First-principles data

crystal  space group  case  method  remark  result  observed
monoclinic intermetallic PtAu₅  P2/m, No. 10  -  PBEsol  -  theoretical density 19.35 g/cm3; nearest-neighbor distance averaged over all atoms 2.849 Å; a-axis lattice constant 4.117 Å; length of lattice vector b 4.092 Å; c 6.339 Å; angle β between the conventional lattice vectors a and c 108.5 degrees  -
triclinic MnTe₅F  P1̄, No. 2  -  rev-vdW-DF2  -  theoretical density 6.217 g/cm3; nearest-neighbor distance averaged over all atoms 2.648 Å; a-axis lattice constant 4.213 Å; length of lattice vector b 5.762 Å; c 8.002 Å; Te-site bond distance averaged over the first neighbor shell 2.898 Å  -
orthorhombic Ti₂SiGeO₈  Pmma, No. 51  -  HSE06  -  theoretical density 4.764 g/cm3; nearest-neighbor distance averaged over all atoms 1.862 Å; a-axis lattice constant 6.284 Å; length of lattice vector b 2.838 Å; c 12.68 Å; mean bond length between the Ti site and its 6 nearest neighbours 1.939 Å  -
tetragonal intermetallic CsRbZn₂Bi₂  P4mm, No. 99  -  PBEsol  -  theoretical density 6.331 g/cm3; nearest-neighbor distance averaged over all atoms 3.128 Å; a-axis lattice constant 4.832 Å; c 8.618 Å; mean bond length between the Zn site and its 4 nearest neighbours 2.864 Å  -
tetragonal Rb₂Cd₂PBi  P4mm, No. 99  -  r2SCAN  -  theoretical density 5.516 g/cm3; nearest-neighbor distance averaged over all atoms 3.104 Å; a-axis lattice constant 4.752 Å; c 8.475 Å; mean bond length between the P site and its 4 nearest neighbours 2.805 Å  -
orthorhombic silver iron tin selenide AgFeSnSe₄  Imma, No. 74  -  PBEsol  -  theoretical density 6.457 g/cm3; nearest-neighbor distance averaged over all atoms 2.463 Å; a-axis lattice constant 7.349 Å; length of lattice vector b 7.722 Å; c 10.85 Å; mean bond length between the Fe site and its 6 nearest neighbours 2.411 Å  -
Ta4Os  I4/m  -  r2SCAN  -  theoretical density 17.77 g/cm3; nearest-neighbor distance averaged over all atoms 2.771 Å; a-axis lattice constant 7.318 Å; c 3.189 Å; mean bond length between the Os site and its 8 nearest neighbours 2.771 Å  -
Li8Sn  I4/mmm  -  r2SCAN  -  theoretical density 1.652 g/cm3; nearest-neighbor distance averaged over all atoms 2.765 Å; a-axis lattice constant 8.682 Å; c 4.646 Å; mean bond length between the Li site and its 12 nearest neighbours 3.042 Å  -
trigonal intermetallic Pt₃Ir₂Co₅  P3m1, No. 156  -  PBEsol  -  theoretical density 16.33 g/cm3; nearest-neighbor distance averaged over all atoms 2.516 Å; a-axis lattice constant 2.654 Å; c 21.08 Å; mean bond length between the Pt site and its 12 nearest neighbours 2.709 Å  -
tetragonal intermetallic Ti₈Fe₆IrPt  I4/mmm, No. 139  -  r2SCAN  -  theoretical density 8.613 g/cm3; nearest-neighbor distance averaged over all atoms 2.558 Å; a-axis lattice constant 4.152 Å; c 24.72 Å; mean bond length between the Pt site and its 14 nearest neighbours 2.855 Å  -
CaMnAlIn2  P4/mmm  -  PBEsol  not the ground state; doubtful  theoretical density 5.179 g/cm3; nearest-neighbor distance averaged over all atoms 2.590 Å; a-axis lattice constant 4.935 Å; c 4.630 Å; mean bond length between the Ca site and its 12 nearest neighbours 3.419 Å  -
tetragonal intermetallic Zr₃Fe₂Cu  P4/mmm, No. 123  -  PBEsol  -  theoretical density 7.864 g/cm3; nearest-neighbor distance averaged over all atoms 2.723 Å; a-axis lattice constant 3.126 Å; c 9.700 Å; mean bond length between the Cu site and its 8 nearest neighbours 2.797 Å  -
copper aluminate spinel  -  uniaxial strain ε = -0.5% along [001]  r2SCAN  doubtful: the cells may differ in a second way, such as a distortion that only some of them made, so their differences needn't come from the stated change  theoretical density 4.533 g/cm3; minimum first-shell coordination distance d_min of Al 1.906 Å; longest Al bond length in the first coordination shell 1.935 Å; avg. transverse strain εT 0.825 %  unstrained CuAl2O4 (spinel, Fd-3m): density = 4.625 g/cm³ (X-ray density)
orthorhombic intermetallic TiNi₃  Pmmn, No. 59  -  r2SCAN  -  theoretical density 8.094 g/cm3; nearest-neighbor distance averaged over all atoms 2.492 Å; a-axis lattice constant 4.069 Å; length of lattice vector b 5.056 Å; c 4.466 Å; shortest distance between nickel and a neighbouring atom 2.479 Å  -
tetragonal intermetallic Ta₄Cu  I4/m, No. 87  -  r2SCAN  -  theoretical density 15.39 g/cm3; nearest-neighbor distance averaged over all atoms 2.770 Å; a-axis lattice constant 7.067 Å; c 3.403 Å; mean bond length between the Cu site and its 8 nearest neighbours 2.770 Å  -
tetragonal intermetallic ScNbCu₄Ga₂  P4/mmm, No. 123  -  PBEsol  -  theoretical density 7.738 g/cm3; nearest-neighbor distance averaged over all atoms 2.605 Å; a-axis lattice constant 4.207 Å; c 6.444 Å; mean bond length between the Nb site and its 14 nearest neighbours 2.881 Å  -